Computed values

A 2D sheet of lead iodide (PbI2) (two layers, turned 180°, I over a deeper I) was studied in PBE+D3(BJ), where its interlayer binding energy of the bilayer equals 0.190 J/m2. Within optB88-vdW, a 2D sheet of ordered In0.5Ga0.5O (two layers, turned 180°, O over O) is found to have an interlayer binding energy of the bilayer of 0.311 J/m2.